MnTiV4O14 in P-3, trigonal by r2SCAN+U → bulk modulus B0 33 GPa
LiIn5Se4S4 in P-42m by r2SCAN+rVV10 → bulk modulus B0 34 GPa
RbHfAsSe in P21/m by r2SCAN → bulk modulus B0 48 GPa
RbSc6N3S4 in P-3m1, trigonal by r2SCAN → bulk modulus B0 114 GPa
Ni2MoO6 in Pbcn by r2SCAN+U → bulk modulus B0 142 GPa
Sr2CdTeO6 in P21/c by r2SCAN+rVV10 → bulk modulus B0 134 GPa
CaH4P2O8 in P-1 by r2SCAN → bulk modulus B0 50 GPa
CdOsO4 in Cmmm, orthorhombic by r2SCAN → bulk modulus B0 158 GPa
Ba6Zn2MnHfMo2O18 in I4/mmm, tetragonal by r2SCAN → bulk modulus B0 143 GPa
ThUPt2 in Pmmn, orthorhombic by r2SCAN → bulk modulus B0 122 GPa
La2Po2O7 in Fd-3m, cubic by r2SCAN → bulk modulus B0 141 GPa
InAsO4 in Pnma by r2SCAN+rVV10 → bulk modulus B0 86 GPa
Si7N8 in Imm2 by r2SCAN → bulk modulus B0 179 GPa
PaB2C in Pmma, orthorhombic by r2SCAN → bulk modulus B0 222 GPa
Ta3Ni5Sb5 in C2, monoclinic by r2SCAN → bulk modulus B0 128 GPa
Ca4Cd2As2Se3 in P-3m1, trigonal by r2SCAN+rVV10 → bulk modulus B0 55 GPa
Sm12ScPd11AgSn11 in Amm2, orthorhombic by r2SCAN → bulk modulus B0 95 GPa
SnMoO4 in Pnma by r2SCAN → bulk modulus B0 18 GPa
Pt4CuAl in Cm, monoclinic by r2SCAN → bulk modulus B0 234 GPa
HfZr2TiC2N2 in Cmmm, orthorhombic by PBEsol → bulk modulus B0 261 GPa
Ti6O11 in C2/m, monoclinic by r2SCAN → bulk modulus B0 152 GPa
L10 CoNi in P4/mmm, tetragonal by r2SCAN → bulk modulus B0 224 GPa
ScCoPtGa in F-43m, cubic by r2SCAN → bulk modulus B0 150 GPa
LiY2SbO6 in P2_1/c, monoclinic by r2SCAN → bulk modulus B0 111 GPa